Calculated properties

Compound, Case, Theory, Remark, Energy of the conduction valley at 0.25 of the way from K to H relative to the band edge (undoped host) [eV], Change on doping in the energy of the conduction valley at 0.25 of the way from K to H relative to the band edge [eV], Depth of the valence valley at K below the valence band edge (undoped host) [eV], Change on doping in the depth of the valence valley at K below the valence band edge [eV]
2H-WSe2 (P63/mmc) substitutionally doped with arsenic to 3.2×10²⁰ cm⁻³ (1% of the selenium sites), "layered bulk, neutral dopants in a periodic supercell, undoped r2SCAN+rVV10 lattice parameters, without SOC", LAK on r²SCAN+rVV10 geometries, not checked against measurements, 0.260, -0.002, 0.223, -0.011